Computed values

1. a-MgSiO3, reaction Si-O + H2O → Si-OH + H-O of one molecule with one Si-O bond, at one 1.55 Å bond picked for a low transition state, with the attacked Si bonded to 4 O, and the leaving O to 1 Si and 1 Mg at an angle of 151° to the bond, with the molecule beside it, before it reacts: r²SCAN+rVV10 (remark: a learned potential made the glass; other bonds change too) Si(attacked)–O(leaving) distance 1.58 Å, r(Si_attacked–O_molecule) 3.41 Å, O(molecule)–H(transferred) distance 1.03 Å, distance between the leaving O and the transferred H 1.54 Å
2. monoclinic ZrO2 in P2_1/c, V_O center, O site type: 4 × Zr at mean 2.21 Å, spin polarization 1 μB at q = +1 and 0 μB at q = 0, metastable minimum used for q = +1: DD-r²SCAN (remark: the host also self-traps holes; such values missed their lab check) emission FWHM at 0 K for hole capture in charge state 0 0.51 eV
3. Ir(CH2CHCH2)(a) → Ir(CH2CCH2)(a) + H(a) on the Ir(111) facet: harmonic transition-state theory on optB88-vdW//rev-vdW-DF2 (remark: the same calculation in rev-vdW-DF2 missed its lab check on barriers) log10 kf(200 °C) in s⁻¹ 2.0, log10 kf(300 °C) in s⁻¹ 3.8, log10 kf(400 °C) in s⁻¹ 5.0, log10 of the site-normalized backward rate constant in s⁻¹ at unit coverages, 300 °C 7.0
4. the gas-phase reaction Hf(CH3O)(MeCp)2(CH3) + C6H5OH → Hf(OC6H5)(CH3O)(MeCp)2 + CH4, second reactant: a molecular model of a phenolic hydroxyl; surface modeled: an oxidised carbon mask, or a resist: transition-state theory with Eckart tunneling on r²SCAN-D4//ωB97X-D3(BJ) (remark: not checked against measurements) log₁₀ of the rate coefficient in cm³ molecule⁻¹ s⁻¹ at 100 °C in the high-pressure limit -19.3, log₁₀ of the rate coefficient in cm³ molecule⁻¹ s⁻¹ at 200 °C in the high-pressure limit -18.8, log₁₀ of the rate coefficient in cm³ molecule⁻¹ s⁻¹ at 300 °C in the high-pressure limit -18.4, log₁₀ of the rate coefficient in cm³ molecule⁻¹ s⁻¹ at 400 °C in the high-pressure limit -18.1